When Ag2Ca2STeF2 (P4mm, No. 99) is calculated with HSE12s, the theoretical band gap Eg is 1.55 eV.
When Ag4V (C2/m, No. 12) is calculated with DFT (PBEsol), the theoretical band gap Eg is 0.00 eV.
We ran HSE06+D3 on Xe (Im-3m) (at 1.5 GPa) and found that its theoretical band gap Eg is 7.47 eV. As measured, Xe (solid, Fm-3m) at ambient pressure has a band gap of 9.32 eV (4.2 K, exciton absorption series limit).
We ran HSE06 hybrid DFT on Al2LuLaO6 (P4/mmm, No. 123) (at 6 GPa) and found that its theoretical band gap Eg is 4.74 eV.